| crystal | symmetry | theory | shear modulus [GPa] | Young's modulus [GPa] | transverse contraction ratio | D_calc [g/cm³] | bulk modulus under hydrostatic loading [GPa] | A^U |
|---|---|---|---|---|---|---|---|---|
| C14 Co2Mg | P63/mmc | DFT-r2SCAN | 54.6 | 143 | 0.31 | 5.97 | 123 | 0.20 |